Compound	Symmetry	Case	Method	Remark	Result
atomic Cl adsorbed on Si-terminated PtSi(011) (axes b < a < c) precovered with 15.8 Si per nm²	-	1.58 nm² cell	rev-vdW-DF2	the surface itself rearranges; the layer rearranges into a lower form than its reference; the search may have missed a lower arrangement of the layer	shortest bond from adsorbate Cl to surface Si 2.08 Å
aluminum arsenide	-	H–vacancy defect pair (H_i–V_As), charge +2, C3v symmetry, atom: the defect's H, with 1 Al as neighbours	DFT (r2SCAN)	-	single-atom (Einstein) wavenumber (stiffest axis, with all other atoms held) 1511 cm-1; single-atom (Einstein) wavenumber (middle axis, with all other atoms held) 522 cm-1; single-atom (Einstein) wavenumber (softest axis, with all other atoms held) 519 cm-1
adsorbate-free hexagonal La2O3(0001)	-	surface O atom (bonded to 4 La; 0.7 Å below the adsorbate-free surface's top heavy atom) beside intact adsorbed acetylacetone (enol), at a coverage of 0.83/nm²	PBEsol ΔSCF on r2SCAN+rVV10 geometries	its lab check passed, but had no case like this; at best metastable, as a reacted form is lower; a little less sure, as it converged slowly	core-level O 1s binding energy (from the vacuum level of the adsorbate-free surface, calibrated to one measured line) 533.32 eV
initially bare WO3(001) (monoclinic phase), 0.9 O/nm² exchanged, 2 F in for every O out	-	removal of one surface atom as WO2F2(g), 1.08 nm² supercell	r2SCAN+rVV10	not checked against measurements; an upper bound	removal energy (at the easiest site found, with any ligands taken from the surface) 4.69 eV
La2Si2O7 in non-crystalline form	-	reaction Si-O + NH3 → Si-NH2 + H-O of one molecule with one Si-O bond, one scissile bond of 1.64 Å chosen for a low-energy product, 4 O around the attacked Si, 1 Si and 2 La around the leaving O at 86° and 165° to the scissile bond	rev-vdW-DF2 on r2SCAN+rVV10 geometries	barely checked against measurements; a learned potential made the glass; other bonds change too; probably about 0.2 eV too low, to judge by coupled cluster on molecules; the search is unsure in glasses with a metal	transition-state energy (relative to the free gas and the empty glass) 1.65 eV
gaseous WOCl4(SMe2)	-	name: tetrachloro(dimethyl sulfide)oxotungsten	binary-encounter-Bethe (BEB) theory on G0W0 levels//ωB97X-D3(BJ)	not checked against measurements	peak total electron-impact ionization cross section 29.9 Å²; electron energy at the peak of the ionization cross section 71 eV
the aqueous equilibrium [Ge(OH)6]²⁻ + C7H6O3 ⇌ [Ge(C7H4O3)(OH)4]²⁻ + 2 H2O	-	ligand, in any protonation state: salicylate	ωB97M-V/SMD//B3LYP-D4 with 12 explicit outer waters	not checked against measurements, and ωB97M-V/SMD's mean absolute error on binding constants is 2.5 log units	log10 of the equilibrium constant at 25 °C 12.5; standard Gibbs energy of reaction at 25 °C -71.5 kJ/mol
CoCp2 adsorbed on bare W(110)	-	molecularly adsorbed at 0.88 per nm²	r2SCAN+rVV10	partly dissociated, with a bond stretched by over 18%	shortest bond from adsorbate H to surface W 2.20 Å; largest change in Co-C bond length on adsorption 2.448 Å; largest change in C-C bond length on adsorption 0.108 Å; largest change in C-H bond length on adsorption 0.044 Å
aqueous reaction in which HF breaks the Ge-Ge bond of the Ge model cluster GeH2(GeH3)-GeH3	-	direct path (no adduct), 1 extra explicit water, 1 M etchant	LC-ωPBE-D3(BJ)/SMD//B3LYP-D4	this method missed its lab check	Gibbs energy of the reactant complex relative to the separated reactants (25 °C) 24.4 kJ/mol; Gibbs energy of the transition state relative to the separated reactants (Ge-F forms, Ge-Ge breaks and H transfer, 25 °C) 203.0 kJ/mol; Gibbs energy of the product complex relative to the separated reactants (25 °C) 28.8 kJ/mol
[Mo(C2O4)(H2O)4]⁺ in aqueous solution	-	octahedral, quartet, ligand bound by 2 carboxyl O; ligand, in any protonation state: oxalate	ωB97M-V/SMD//B3LYP-D4 with 12 explicit outer waters	-	total intrinsic atomic orbital charge on the outer waters 0.46 e
hydroxylated wurtzite ZnO(0001), with 5.6 bridging OH per nm²	-	C atom (in C4H12GaN2; bonded to 3 H and N; C-N 1.44 Å; one of 2 alike) of the adsorbed product of the step O-H* + Ga(NMe2)3 → O-Ga(NMe2)2* + HNMe2, coverage 0.92 per nm²	PBEsol ΔSCF on r2SCAN+rVV10 geometries	not checked against measurements; the slab has an unscreened polarization field; the product may have lower forms	core-level C 1s binding-energy shift (relative to C bonded to 3 H and N in gaseous Ga(NMe2)3) -2.49 eV
hafnium silicate	I41/amd, No. 141	F–F defect pair (F_O–F_O), charge +1, spin 1/2, about C2 symmetry, nucleus: O with 1 Si at 1.63 Å and 2 Hf at 2.13 to 2.24 Å, 3.41 Å from the atom with the most spin, mean of 2 alike	DD-PBE0 on HSE06 geometries	this charge is never the stable one	isotropic ¹⁷O hyperfine coupling a -12.4 MHz; axial ¹⁷O hyperfine coupling b (A∥ = a + 2b) -2.47 MHz; quadrupole coupling eQVzz/h of ¹⁷O -2.58 MHz; net spin on the atom (in its Voronoi cell) 0.032 electrons